DFT results

transition-state theory on optB88-vdW//r2SCAN+rVV10 (no better than guessing on published processes) predicts that the initial uptake of HfCl4 after the inhibitor thiophene (100 Pa; a full layer wherever it stays) on pair of bare Ru(0001) and, as its reference, amorphous HfO2 with 6.7 OH/nm² (precursor at 10 Pa) (remark: r2SCAN+rVV10 missed its lab check on sticking probabilities; first steps on ideal surfaces, not a film's selectivity; one patch of a glass that a learned potential made; the limits are for a further step that takes 1 s or no time; this approach missed its lab check on selectivity; uptake on HfO2 may be too high; uptake on Ru(0001) is rough) has a lower limit of log10 of the uptake rate on Ru(0001) over that on HfO2 (150 °C) of -8.7, a lower limit of log10 of the uptake rate on Ru(0001) over that on HfO2 (250 °C) of -10.3, a lower limit of log10 of the uptake rate on Ru(0001) over that on HfO2 (350 °C) of -11.3, a upper limit of log10 of the uptake rate on Ru(0001) over that on HfO2 (150 °C) of 0.0, a upper limit of log10 of the uptake rate on Ru(0001) over that on HfO2 (250 °C) of -0.1 and a upper limit of log10 of the uptake rate on Ru(0001) over that on HfO2 (350 °C) of -0.3.